WMo3S3Se5 [Pm] by GFN1-xTB (tight binding) (remark: doubtful: it relaxed to a cell whose proportions differ from the given one's by over 8%) => average volume per atom 19 Å³ per atom
AsLaO₄ [I4₁/amd] by r²SCAN => average volume per atom 15 Å³ per atom
WHfO₄ (tungsten hafnium oxide) [Cmmm], at 8 gigapascals by PBE => average volume per atom 12 Å³ per atom
Ba2ZrTiO6 [Amm2] by rigid-ion Morse (force field) (remark: doubtful) => average volume per atom 14 Å³ per atom